Relaxed structures from a DFT study of Mn substituting for Al at the coincidence interface of Al-terminated θ-CuAl2(001) with two sheets of graphene

They can include metastable forms and reference structures, such as a clean host or a free molecule. Learned potentials proposed many of the starting structures, and made any amorphous part.

A slab (Al59C80Cu30Mn, net moment 4.3 μB), relaxed in r2SCAN+rVV10 with the first 58 atoms held:
170
Lattice="5.9905 5.9905 0 -11.981 5.9905 0 0 0 29.23" pbc="T T F"
C -1.664 1.918 9.841
C -3.055 2.309 9.832
C 0.729 2.502 9.838
C -0.66 2.914 9.816
C -5.859 3.106 9.823
C -1.061 4.307 9.814
C -2.451 4.716 9.832
C -7.655 4.902 9.823
C 1.332 4.911 9.85
C -9.041 5.315 9.835
C -0.06 5.302 9.836
C -5.254 5.507 9.826
C 3.722 5.499 9.838
C 2.335 5.91 9.822
C -11.84 6.102 9.85
C -2.864 6.102 9.829
C -4.254 6.506 9.815
C -9.45 6.704 9.817
C -10.842 7.105 9.822
C 1.934 7.302 9.817
C -8.452 7.706 9.832
C 0.545 7.71 9.835
C -4.659 7.897 9.829
C -6.044 8.309 9.832
C -2.257 8.504 9.838
C -8.843 9.097 9.841
C -1.26 9.5 9.814
C -6.454 9.7 9.814
C -7.846 10.1 9.816
C -5.459 10.701 9.836
C 1.737 3.51 9.893
C -3.456 3.708 9.882
C -4.858 4.113 9.86
C -6.648 5.902 9.86
C 4.729 6.506 9.893
C -0.46 6.701 9.895
C -1.862 7.109 9.878
C -7.053 7.305 9.882
C -3.652 8.898 9.878
C -4.059 10.301 9.895
Cu -1.098 0.675 12.141
Cu 1.895 3.673 12.141
Cu -3.961 3.789 12.129
Cu -6.971 6.799 12.129
Cu -0.973 6.787 12.128
Cu -3.974 9.788 12.128
Al -3.086 1.701 13.387
Al -0.11 2.755 13.391
Al -7.935 4.728 13.38
Al -1.942 4.727 13.384
Al 3.975 4.66 13.391
Al -10.982 5.792 13.383
Al -4.933 5.828 13.38
Al 1.022 5.769 13.383
Al -9.06 7.675 13.387
Al -3.03 7.73 13.375
Al -6.034 8.819 13.384
Al -0.043 8.815 13.38
C -1.259 0.68 6.486
C 1.137 1.279 6.484
C -0.256 1.682 6.485
C 2.14 2.281 6.485
C -3.056 2.477 6.485
C -4.449 2.88 6.485
C -0.66 3.076 6.484
C -2.053 3.479 6.484
C -7.249 3.675 6.484
C 1.736 3.675 6.487
C 0.343 4.078 6.485
C -4.853 4.274 6.485
C 4.133 4.274 6.484
C -6.247 4.677 6.485
C 2.739 4.677 6.485
C -2.457 4.873 6.485
C -3.85 5.276 6.485
C 5.135 5.276 6.486
C -9.046 5.472 6.485
C -0.061 5.472 6.486
C -10.44 5.875 6.484
C -1.454 5.876 6.486
C -6.65 6.071 6.486
C 2.336 6.071 6.484
C -8.044 6.475 6.485
C 0.942 6.475 6.484
C -4.254 6.67 6.485
C -5.647 7.074 6.485
C 3.338 7.073 6.485
C -1.858 7.269 6.487
C -3.251 7.673 6.487
C -8.447 7.868 6.485
C 0.538 7.868 6.485
C -0.855 8.272 6.485
C -6.051 8.467 6.485
C -7.444 8.871 6.484
C -3.655 9.066 6.487
C -5.048 9.47 6.486
C -2.652 10.069 6.485
C -5.452 10.864 6.485
Cu -1.041 0.73 14.514
Cu 1.951 3.73 14.512
Cu -3.999 3.766 14.501
Cu -6.994 6.761 14.506
Cu -1.006 6.764 14.504
Cu -3.999 9.755 14.513
Al 1.019 1.685 15.711
Al -1.967 2.795 15.707
Al -6.051 4.715 15.698
Al -0.082 4.7 15.712
Al -9.043 5.803 15.717
Al -3.058 5.812 15.705
Al 2.909 5.788 15.715
Al -4.953 7.708 15.718
Al 1.036 7.707 15.709
Al -7.959 8.788 15.704
Al -1.956 8.808 15.714
Al -6.06 10.683 15.719
Cu -1.025 0.75 16.907
Cu 1.974 3.741 16.902
Cu -4.007 3.762 16.899
Cu -7.001 6.753 16.916
Cu -1.014 6.76 16.899
Cu -4.008 9.75 16.922
Al -3.049 1.725 18.094
Al -0.061 2.785 18.091
Al -7.974 4.727 18.119
Al -1.977 4.722 18.088
Al 4.007 4.712 18.095
Al -10.972 5.779 18.102
Al -4.981 5.784 18.096
Al 1.011 5.78 18.079
Al -9.032 7.705 18.09
Al -3.05 7.721 18.092
Al -6.034 8.775 18.118
Al -0.049 8.788 18.09
Cu -1.028 0.756 19.298
Cu -4.009 3.749 19.291
Cu 1.974 3.744 19.284
Cu -7.007 6.749 19.327
Cu -1.023 6.754 19.284
Cu -4.011 9.745 19.333
Al 1.041 1.69 20.449
Al -3.08 5.818 20.446
Al -1.948 2.818 20.47
Al -6.041 4.694 20.474
Al -0.048 4.731 20.48
Al -9.037 5.777 20.522
Al 2.905 5.8 20.466
Al -4.985 7.718 20.522
Al 1.03 7.682 20.462
Al -7.946 8.804 20.464
Al -1.96 8.801 20.475
Al -6.069 10.716 20.484
Cu -1.012 0.802 21.734
Cu 2.006 3.735 21.7
Cu -3.969 3.758 21.724
Cu -1.039 6.779 21.706
Cu -7.003 6.748 21.797
Cu -4.017 9.751 21.806
Al -3.135 1.644 22.722
Al -0.055 2.864 22.701
Al -7.798 4.558 22.702
Al -1.906 4.715 22.698
Al -10.96 5.839 22.746
Al -4.931 5.775 22.746
Al -3.116 7.641 22.71
Al -9.104 7.668 22.712
Al -6.216 8.956 22.7
Al 3.903 4.842 22.828
Mn 1.002 5.771 22.823
Al 0.065 8.684 22.819

A slab (Al59C80Cu30Mn, net moment 4.3 μB), relaxed in r2SCAN+rVV10 with the first 58 atoms held:
170
Lattice="5.9905 5.9905 0 -11.981 5.9905 0 0 0 29.23" pbc="T T F"
C -1.664 1.918 9.841
C -3.055 2.309 9.832
C 0.729 2.502 9.838
C -0.66 2.914 9.816
C -5.859 3.106 9.823
C -1.061 4.307 9.814
C -2.451 4.716 9.832
C -7.655 4.902 9.823
C 1.332 4.911 9.85
C -9.041 5.315 9.835
C -0.06 5.302 9.836
C -5.254 5.507 9.826
C 3.722 5.499 9.838
C 2.335 5.91 9.822
C -11.84 6.102 9.85
C -2.864 6.102 9.829
C -4.254 6.506 9.815
C -9.45 6.704 9.817
C -10.842 7.105 9.822
C 1.934 7.302 9.817
C -8.452 7.706 9.832
C 0.545 7.71 9.835
C -4.659 7.897 9.829
C -6.044 8.309 9.832
C -2.257 8.504 9.838
C -8.843 9.097 9.841
C -1.26 9.5 9.814
C -6.454 9.7 9.814
C -7.846 10.1 9.816
C -5.459 10.701 9.836
C 1.737 3.51 9.893
C -3.456 3.708 9.882
C -4.858 4.113 9.86
C -6.648 5.902 9.86
C 4.729 6.506 9.893
C -0.46 6.701 9.895
C -1.862 7.109 9.878
C -7.053 7.305 9.882
C -3.652 8.898 9.878
C -4.059 10.301 9.895
Cu -1.098 0.675 12.141
Cu 1.895 3.673 12.141
Cu -3.961 3.789 12.129
Cu -6.971 6.799 12.129
Cu -0.973 6.787 12.128
Cu -3.974 9.788 12.128
Al -3.086 1.701 13.387
Al -0.11 2.755 13.391
Al -7.935 4.728 13.38
Al -1.942 4.727 13.384
Al 3.975 4.66 13.391
Al -10.982 5.792 13.383
Al -4.933 5.828 13.38
Al 1.022 5.769 13.383
Al -9.06 7.675 13.387
Al -3.03 7.73 13.375
Al -6.034 8.819 13.384
Al -0.043 8.815 13.38
C -1.258 0.66 6.485
C 1.138 1.259 6.483
C -0.255 1.663 6.483
C 2.141 2.262 6.484
C -3.055 2.458 6.484
C -4.449 2.861 6.484
C -0.659 3.057 6.483
C -2.052 3.46 6.483
C -7.248 3.656 6.483
C 1.737 3.656 6.485
C 0.344 4.059 6.484
C -4.852 4.255 6.484
C 4.133 4.255 6.483
C -6.246 4.658 6.484
C 2.74 4.658 6.483
C -2.456 4.854 6.484
C -3.849 5.257 6.483
C 5.136 5.257 6.484
C -9.046 5.453 6.483
C -0.06 5.453 6.484
C -10.439 5.856 6.482
C -1.453 5.856 6.485
C -6.649 6.052 6.484
C 2.336 6.052 6.483
C -8.043 6.455 6.483
C 0.943 6.455 6.483
C -4.253 6.651 6.483
C -5.646 7.054 6.483
C 3.339 7.054 6.484
C -1.857 7.25 6.485
C -3.25 7.653 6.485
C -8.446 7.849 6.483
C 0.539 7.849 6.483
C -0.854 8.253 6.484
C -6.05 8.448 6.483
C -7.444 8.852 6.482
C -3.654 9.047 6.485
C -5.047 9.451 6.484
C -2.651 10.05 6.484
C -5.451 10.844 6.484
Cu -1.04 0.73 14.52
Cu 1.95 3.73 14.522
Cu -3.997 3.766 14.499
Cu -6.995 6.763 14.498
Cu -1.005 6.762 14.506
Cu -3.998 9.755 14.506
Al 1.014 1.692 15.726
Al -1.963 2.792 15.705
Al -6.052 4.712 15.691
Al -0.076 4.7 15.72
Al -9.05 5.809 15.704
Al -3.054 5.811 15.708
Al 2.913 5.783 15.725
Al -4.95 7.706 15.708
Al 1.04 7.701 15.704
Al -7.966 8.794 15.704
Al -1.953 8.805 15.715
Al -6.065 10.686 15.717
Cu -1.026 0.749 16.925
Cu 1.969 3.744 16.927
Cu -4.002 3.757 16.893
Cu -7.004 6.759 16.893
Cu -1.007 6.753 16.903
Cu -4.007 9.752 16.903
Al -3.045 1.716 18.09
Al -0.053 2.776 18.126
Al -7.967 4.722 18.087
Al -1.973 4.721 18.09
Al 3.997 4.718 18.125
Al -10.976 5.781 18.102
Al -4.977 5.785 18.071
Al 1.013 5.778 18.104
Al -9.043 7.716 18.093
Al -3.042 7.718 18.092
Al -6.039 8.788 18.088
Al -0.051 8.784 18.084
Cu -1.019 0.752 19.334
Cu -4.01 3.747 19.276
Cu 1.973 3.752 19.336
Cu -7.012 6.753 19.277
Cu -1.025 6.753 19.296
Cu -4.008 9.738 19.296
Al -9.07 5.818 20.445
Al 1.043 7.682 20.445
Al 1.004 1.728 20.529
Al -1.953 2.812 20.464
Al -6.037 4.729 20.469
Al -0.081 4.729 20.486
Al -3.083 5.8 20.459
Al 2.943 5.775 20.528
Al -4.961 7.68 20.457
Al -7.951 8.801 20.468
Al -1.95 8.807 20.477
Al -6.039 10.683 20.484
Cu -3.983 3.733 21.69
Cu -7.028 6.777 21.696
Cu -1.017 6.795 21.735
Cu -3.967 9.747 21.732
Cu -1.009 0.755 21.807
Cu 1.972 3.764 21.809
Al -3.113 1.68 22.712
Al -0.229 2.97 22.702
Al 4.184 4.551 22.704
Al -7.894 4.719 22.698
Al -10.902 5.788 22.742
Al 1.018 5.846 22.746
Al -3.161 7.609 22.71
Al -9.087 7.657 22.715
Al -0.051 8.855 22.698
Al -2.094 4.842 22.826
Mn -5.013 5.743 22.834
Al -5.928 8.676 22.818

A slab (Al59C80Cu30Mn, net moment 4.3 μB), relaxed in r2SCAN+rVV10 with the first 58 atoms held:
170
Lattice="5.9905 5.9905 0 -11.981 5.9905 0 0 0 29.23" pbc="T T F"
C -1.664 1.918 9.841
C -3.055 2.309 9.832
C 0.729 2.502 9.838
C -0.66 2.914 9.816
C -5.859 3.106 9.823
C -1.061 4.307 9.814
C -2.451 4.716 9.832
C -7.655 4.902 9.823
C 1.332 4.911 9.85
C -9.041 5.315 9.835
C -0.06 5.302 9.836
C -5.254 5.507 9.826
C 3.722 5.499 9.838
C 2.335 5.91 9.822
C -11.84 6.102 9.85
C -2.864 6.102 9.829
C -4.254 6.506 9.815
C -9.45 6.704 9.817
C -10.842 7.105 9.822
C 1.934 7.302 9.817
C -8.452 7.706 9.832
C 0.545 7.71 9.835
C -4.659 7.897 9.829
C -6.044 8.309 9.832
C -2.257 8.504 9.838
C -8.843 9.097 9.841
C -1.26 9.5 9.814
C -6.454 9.7 9.814
C -7.846 10.1 9.816
C -5.459 10.701 9.836
C 1.737 3.51 9.893
C -3.456 3.708 9.882
C -4.858 4.113 9.86
C -6.648 5.902 9.86
C 4.729 6.506 9.893
C -0.46 6.701 9.895
C -1.862 7.109 9.878
C -7.053 7.305 9.882
C -3.652 8.898 9.878
C -4.059 10.301 9.895
Cu -1.098 0.675 12.141
Cu 1.895 3.673 12.141
Cu -3.961 3.789 12.129
Cu -6.971 6.799 12.129
Cu -0.973 6.787 12.128
Cu -3.974 9.788 12.128
Al -3.086 1.701 13.387
Al -0.11 2.755 13.391
Al -7.935 4.728 13.38
Al -1.942 4.727 13.384
Al 3.975 4.66 13.391
Al -10.982 5.792 13.383
Al -4.933 5.828 13.38
Al 1.022 5.769 13.383
Al -9.06 7.675 13.387
Al -3.03 7.73 13.375
Al -6.034 8.819 13.384
Al -0.043 8.815 13.38
C 1.06 1.204 6.475
C -0.333 1.608 6.476
C 2.063 2.207 6.476
C -3.133 2.402 6.476
C -4.527 2.806 6.476
C -0.737 3.001 6.475
C -2.13 3.405 6.475
C 1.659 3.6 6.477
C 0.266 4.004 6.476
C -4.93 4.199 6.476
C 4.055 4.2 6.475
C -6.324 4.603 6.476
C 2.662 4.603 6.476
C -2.534 4.798 6.476
C -3.927 5.202 6.476
C 5.058 5.202 6.477
C -9.124 5.398 6.476
C -0.138 5.398 6.477
C -10.517 5.801 6.475
C -1.531 5.801 6.477
C -6.727 5.997 6.477
C 2.258 5.997 6.475
C -8.121 6.4 6.476
C 0.865 6.4 6.476
C -4.331 6.596 6.476
C 4.654 6.596 6.477
C -5.724 6.999 6.476
C 3.261 6.999 6.476
C -1.935 7.195 6.478
C -3.329 7.598 6.478
C -8.524 7.794 6.476
C 0.461 7.794 6.476
C -0.932 8.197 6.476
C -6.128 8.393 6.476
C -7.522 8.796 6.475
C -3.732 8.992 6.478
C -5.125 9.396 6.477
C -1.336 9.591 6.476
C -2.729 9.995 6.477
C -5.529 10.789 6.476
Cu -1.04 0.73 14.52
Cu 1.95 3.73 14.522
Cu -3.998 3.766 14.499
Cu -6.995 6.763 14.498
Cu -1.005 6.762 14.506
Cu -3.998 9.755 14.506
Al 1.014 1.692 15.726
Al -1.963 2.792 15.705
Al -6.051 4.713 15.691
Al -0.076 4.7 15.721
Al -9.049 5.809 15.704
Al -3.054 5.811 15.708
Al 2.913 5.783 15.725
Al -4.95 7.707 15.708
Al 1.04 7.701 15.704
Al -7.966 8.794 15.704
Al -1.953 8.805 15.715
Al -6.065 10.686 15.717
Cu -1.026 0.75 16.925
Cu 1.969 3.744 16.927
Cu -4.002 3.757 16.894
Cu -7.004 6.759 16.894
Cu -1.007 6.754 16.903
Cu -4.006 9.752 16.903
Al -3.045 1.717 18.091
Al -0.053 2.776 18.126
Al -7.967 4.722 18.087
Al -1.974 4.721 18.09
Al 3.998 4.718 18.125
Al -10.976 5.782 18.102
Al -4.977 5.785 18.072
Al 1.013 5.778 18.103
Al -9.043 7.716 18.093
Al -3.042 7.718 18.092
Al -6.039 8.788 18.088
Al -0.05 8.785 18.085
Cu -1.018 0.753 19.334
Cu -4.01 3.748 19.277
Cu 1.973 3.752 19.336
Cu -7.012 6.753 19.277
Cu -1.024 6.753 19.296
Cu -4.008 9.738 19.296
Al -9.07 5.819 20.445
Al 1.043 7.682 20.445
Al 1.004 1.728 20.529
Al -1.953 2.812 20.464
Al -6.037 4.729 20.469
Al -0.081 4.729 20.486
Al -3.082 5.8 20.46
Al 2.943 5.775 20.527
Al -4.961 7.68 20.458
Al -7.951 8.802 20.468
Al -1.95 8.808 20.477
Al -6.039 10.683 20.484
Cu -3.983 3.733 21.691
Cu -7.028 6.777 21.697
Cu -1.016 6.795 21.735
Cu -3.967 9.747 21.732
Cu -1.009 0.756 21.807
Cu 1.972 3.764 21.809
Al -3.113 1.679 22.712
Al -0.228 2.97 22.703
Al 4.184 4.552 22.704
Al -7.894 4.719 22.698
Al -10.902 5.789 22.743
Al 1.017 5.845 22.746
Al -3.159 7.611 22.71
Al -9.087 7.656 22.715
Al -0.051 8.856 22.698
Al -2.092 4.842 22.826
Mn -5.011 5.744 22.834
Al -5.928 8.677 22.818
